First-principles data

Within HSE06, the (110) surface plane of ordered Mg0.75Zn0.25Au (P4/mmm) (4.6 Å slab) is found to have a work function of 4.08 eV.
Within PBEsol, the (10-10) surface plane of In2La6Sb (P-62m) (7.5 Å slab) is found to have a work function of 3.15 eV.
Within LDA, the (001) surface plane of Pd4Ti (I4/m) (7.7 Å slab) is found to have a work function of 4.83 eV.
The (110) surface of Au2AgZn (P4/mmm) (4.2 Å film) was studied in r2SCAN+D3(BJ) (remark: doubtful), where its work function equals 4.59 eV.
The (001) surface of CoCu2 (P2/m) (12.3 Å film) was studied in r2SCAN, where its work function equals 4.88 eV.
A (0001) film of Pt3Zn2 (about 11 Å thick ({111} on the underlying cubic axes), with Ni for the outermost Pt) was studied in HSE06, where its work function equals 4.36 eV.
A film with its surfaces parallel to the (11-20) planes of CoCuS2 (slab thickness of about 12 Å, indexed in the ordered cell, Co atoms nearest the surface replaced with Zn) was studied in LDA, where its work function equals 5.30 eV.
Within HSE03, the (11-20) surface plane of PtIr3 (R-3m) (6.8 Å slab) is found to have a work function of 4.97 eV.
Within PBEsol, the (100) surface plane of Nb8Ta (I4/mmm) (14.7 Å slab) is found to have a work function of 3.71 eV.
Within HSEsol, the (010) surface plane of Au5Ta (Amm2) (5.6 Å slab) (remark: doubtful: the cells may differ in a second way, such as a distortion that only some of them made, so their differences needn't come from the stated change) is found to have a work function of 5.10 eV.
A film with its surfaces parallel to the (010) planes of Co5Fe (~10 Å thick) was studied in HSE06, where its work function equals 4.07 eV.
The (110) surface of Sr2In3Bi2 (C2/m) (14.2 Å film) was studied in HSE06, where its work function equals 3.23 eV.
Within SG4, the (10-10) surface plane of Sn2Hf6Ge (P-62m) (13.1 Å slab) is found to have a work function of 3.94 eV.
The (10-10) surface of Pd5Sn (R32) (8.3 Å film) was studied in PBEsol, where its work function equals 4.81 eV.
Within SG4, the (001) surface plane of NiTaB (Cmcm) (6.1 Å slab) is found to have a work function of 4.32 eV.
Within r2SCAN, the (101) surface plane of ordered Mg2In2.5Ga0.5 (P4/mmm) (12.8 Å slab) (remark: doubtful: the cells may differ in a second way, such as a distortion that only some of them made, so their differences needn't come from the stated change) is found to have a work function of 3.76 eV.
The (110) surface plane of Al5CoRu4 (P4/mmm) (8.3 Å slab) was studied in r2SCAN+rVV10, where its work function equals 4.86 eV.
Within HSE06, the (010) surface plane of Ru6ZrHf5 (Cmmm) (20.5 Å slab) is found to have a work function of 4.30 eV.
Within r2SCAN, the (101) surface plane of ZnTi (P4/mmm) (13.5 Å slab) is found to have a work function of 4.40 eV.
Within SCAN+rVV10, the (110) surface plane of GaRuCrV (F-43m) (4.2 Å slab) (remark: doubtful) is found to have a work function of 4.86 eV.
The (11-20) surface plane of GaSc4GeC2 (P-6m2) (6.5 Å slab) was studied in BEEF-vdW, where its work function equals 2.93 eV.
The (0001) surface plane of AuPd3Sb8 (R-3) (11.3 Å slab) was studied in PBEsol, where its work function equals 4.39 eV.
The (110) surface of HfIr2Zn (Fm-3m) (11.0 Å film) was studied in vdW-DF3-opt2, where its work function equals 4.83 eV.
The (100) surface plane of CuTiGeSi (P4/nmm) (7.2 Å slab) was studied in LDA, where its work function equals 4.61 eV.